Calculated properties

Calculations on the complex formed by aluminum-site silicon and aluminum-site yttrium in wurtzite AlN in P6_3mc, #186 (charge 0, spin 1/2, about C1 symmetry, nucleus: Al with 4 N at 1.88 to 1.90 Å, 3.12 Å from the atom with the most spin) with DFT-HSE06 (remark: the isotropic part lacks core polarization) yield a principal ²⁷Al hyperfine value (smallest in size) of 52.4 MHz, a principal ²⁷Al hyperfine value (middle in size) of 52.6 MHz and a principal ²⁷Al hyperfine value (largest in size) of 60.3 MHz.